First-principles data

* La$_{2}$FeAlO$_{6}$ (space group P4/mmm): r²SCAN average DOS within approximately ±0.2 eV of the Fermi level 0.153 states/eV per atom, spin polarization P close to the Fermi level -24.74 %
* Mn$_{2}$CoNiGe$_{2}$ (space group P-6m2), -1.5% biaxial strain in the (0001) plane: r²SCAN average DOS within approximately ±0.2 eV of the Fermi level 0.529 states/eV per atom, spin polarization P close to the Fermi level -32.01 %, highest spin moment of any atom 3.413 μB
* Au$_{2}$PdInSn$_{4}$ (space group P2/m): r²SCAN average DOS within approximately ±0.2 eV of the Fermi level 0.414 states/eV per atom
* HgGeSb$_{2}$ (space group R3m): r2SCAN+SOC average DOS within approximately ±0.2 eV of the Fermi level 0.268 states/eV per atom
* PtSn$_{4}$ (space group Ccce), -3.6% biaxial strain in the (001) plane: r²SCAN average DOS within approximately ±0.2 eV of the Fermi level 0.265 states/eV per atom, strain-induced change in total energy 29.86 meV per atom, mean biaxial stress (tension positive) -6.161 GPa
* Hg4PbSiP4 (space group Amm2), at 1 GPa: PBEsol (remark: doubtful) average DOS within approximately ±0.2 eV of the Fermi level 0.303 states/eV per atom
* D023 ZrAl3 (space group I4/mmm), at 7.5 GPa: PBEsol average DOS within approximately ±0.2 eV of the Fermi level 0.262 states/eV per atom
* Na$_{2}$BaNBr (space group P4/mmm), +2% biaxial strain in the (110) plane: PBE+D3(BJ) average DOS within approximately ±0.2 eV of the Fermi level 0.292 states/eV per atom